First-principles data

DFT-r2SCAN predicts that Ti2Nb2Ir (I4/mmm) has a calculated Eg (with SOC) of 0.00 eV.
r²SCAN+rVV10 predicts that Sr2PdAu3Sb4 (P-4m2) has a calculated Eg (with SOC) of 0.00 eV.
DFT-r2SCAN predicts that MgAu2 (Cmcm) has a calculated Eg (with SOC) of 0.00 eV.
r²SCAN+rVV10 predicts that Rb4LaY3Te8 (R-3m) has a calculated Eg (with SOC) of 1.42 eV.
DFT-r2SCAN gives Ca2NiSn8 (P4/mmm) a calculated Eg (with SOC) of 0.00 eV.
DFT-r2SCAN predicts that NbPt6Cu5 (Cmmm) has a calculated Eg (with SOC) of 0.00 eV.
DFT-r2SCAN gives Sc4BiSe2 (Cmcm) a calculated Eg (with SOC) of 0.00 eV.
DFT-r2SCAN predicts that ScHf2Rh5 (Pbam) has a calculated Eg (with SOC) of 0.00 eV.
DFT-r2SCAN predicts that Hf2Nb4C3P3 (C2/c) has a calculated Eg (with SOC) of 0.00 eV.
r²SCAN+U gives PaPu6O12 (R-3) a calculated Eg (with SOC) of 0.00 eV.
DFT-r2SCAN gives V2WSi2 (P4/mbm) a calculated Eg (with SOC) of 0.00 eV.
DFT-r2SCAN gives Sr3Pd2Au2Si4 (Immm) a calculated Eg (with SOC) of 0.00 eV.
DFT-r2SCAN predicts that La2PtCu4Ge3 (P-4m2) has a calculated Eg (with SOC) of 0.00 eV.
DFT-r2SCAN gives Pt12Al3Sb (P4/mmm) a calculated Eg (with SOC) of 0.00 eV.
r²SCAN+rVV10 predicts that La2YSnN (P4/mmm) has a calculated Eg (with SOC) of 0.00 eV.
DFT-r2SCAN gives Rh2Pd5Pt5 (C2/m) a calculated Eg (with SOC) of 0.00 eV.
DFT-r2SCAN predicts that La5Au2Bi (I4/mcm) has a calculated Eg (with SOC) of 0.00 eV.
DFT-HSE06 predicts that Y3InSe2 (Immm) has a calculated Eg (with SOC) of 0.00 eV.
DFT-r2SCAN gives Sc4MgAu5 (P4/mmm) a calculated Eg (with SOC) of 0.00 eV.
DFT-HSE06 predicts that Cs4TlAg3F12 (Im-3m) has a calculated Eg (with SOC) of 0.00 eV.